First-principles data

Within hybrid DFT (HSE06), the N interstitial (N_i) in a-Ta28.57O71.43 (remark: this method failed its lab check; a learned potential made the glass; often metastable) is found to have a standard deviation of the (-1/-2) charge transition level above the VBM across sites of 0.14 eV.
An Os dopant on a Ti site (OsTi) in a-Ti33.33O66.67 was studied in hybrid DFT (HSE06) (remark: this method failed its lab check; a learned potential made the glass), where its standard deviation of the (+2/+1) charge transition level above the VBM across sites equals 0.24 eV, its standard deviation of the (+1/0) charge transition level above the VBM across sites equals 0.04 eV, its standard deviation of the (0/-1) charge transition level above the VBM across sites equals 0.12 eV, its standard deviation of the (-1/-2) charge transition level above the VBM across sites equals 0.16 eV and its standard deviation of the (0/-2) charge transition level above the VBM across sites equals 0.10 eV.